Calculated properties

crystal; space group; case; theory; remark; result
AlMg₂Ni; P6₃/mmc; -; EAM (force field); -; bulk modulus B 67 GPa
CrFeNi₈; P4/m; 1:1 superlattice; MEAM (force field); -; "Voigt–Reuss–Hill shear modulus 81.83 GPa; Young's modulus (Voigt–Reuss–Hill average) 213.8 GPa; Poisson's ratio νH in the Hill approximation 0.306; polycrystalline longitudinal elastic wave velocity vl 5.832 km s⁻¹; transverse wave speed cT in a polycrystalline solid 3.083 km s⁻¹; Debye temperature from elastic constants 459.4 K"
Ag₂AsBiSr₂; P3m1; -; DFT-LDA; doubtful: it includes the strain energy of another functional's geometry; formation energy -0.70 eV/atom
Co₃RuTaTi; R3m; -; r2SCAN+rVV10; -; density of states N(E) averaged over approximately EF ± 0.4 eV 1.329 states/eV per atom
Ta4VW; Pmmm; 2 + 2 superlattice; r2SCAN+D3(BJ)-ATM; -; formation energy -0.02 eV/atom
Co₂CuSn; Amm2; -; DFT (PBEsol); -; magnetic moment per atom 0.28 μ_B/atom
CoHf₂Sb; P2₁/m; -; DFT-LDA; -; density of states N(E) averaged over approximately EF ± 0.4 eV 0.722 states/eV per atom
CrN₂Zn; P6₃mc; -; SOGGA; -; average volume per atom 9.0 Å^3/atom